Q: What does r2SCAN+D3(BJ) give for an Ag2Te3(010) slab [#71] (4.3 Å thick)?
A: The specific surface energy is 0.7 J/m^2.

Task: estimate the r2SCAN+SOC result for a Ta3As(110) slab [#82] (14.5 Å thick) (remark: doubtful: it includes the strain energy of another functional's geometry).
Answer: specific surface energy 1.9 J/m^2